OsAl2 [I4/mmm]; HSE06; computed least direct gap: 2.09 eV; computed band gap with spin-orbit coupling: 1.05 eV
zinc-blende InP [F-43m]; HSE06; computed least direct gap: 1.42 eV; vs expt.: band gap = 1.3 eV (sphalerite)
LaAsTe₃ [Pna2₁]; HSE06; computed least direct gap: 1.28 eV
K₃V₃O₈ [P3̄m1]; r2SCAN+U; computed least direct gap: 1.43 eV
Dy₃NiGaSe₇ [P6₃]; HSE06 (remark: 4f levels left out); computed least direct gap: 2.28 eV
ScGeTe₄ [C2/m]; r2SCAN0; computed least direct gap: 1.21 eV; density: 4.61 g/cm³; energy above competing phases: 78 meV/atom
hafnon (HfSiO₄); r2SCAN0; computed least direct gap: 8.88 eV; density: 7.04 g/cm³; energy above competing phases: -44 meV/atom; vs expt.: density = 6.97 g/cm³ (hafnon, calculated from X-ray cell, synthetic)
rhombohedral BiAlO₃; HSE06; computed least direct gap: 4.14 eV